{"compound": "monoclinic Mg₄Ag₂Au₄InHg", "space_group": "No. 10", "method": "HSE06", "E_f [eV atom⁻¹]": -0.4}
{"compound": "tetragonal intermetallic Ti₃NbRu₃Co", "space_group": "No. 99", "method": "HSE06", "magnetic moment [μB/atom]": 0.2}